Calculated properties

zinc blende Si<sub>0.5</sub>Ge<sub>0.5</sub>; SevenNet-l3i5 (machine-learned potential); shear modulus (VRH average): 39.86 GPa; Hill Young's modulus E<sub>H</sub>: 102.4 GPa; E − E(Pmm2): 18.30 meV per atom; ν<sub>VRH</sub>: 0.284; Vickers hardness H<sub>V</sub> from an empirical formula: 6.019 GPa; polycrystalline longitudinal sound velocity: 5.881 km/s
L21 SnFeRu<sub>2</sub>; PET-OMat-S (machine-learned potential); shear modulus (VRH average): 83.86 GPa; Hill Young's modulus E<sub>H</sub>: 220.6 GPa; elastic constant C<sub>11</sub>: 282.6 GPa; elastic constant C<sub>12</sub>: 157.3 GPa; elastic constant C<sub>44</sub>: 102.0 GPa; ν<sub>VRH</sub>: 0.315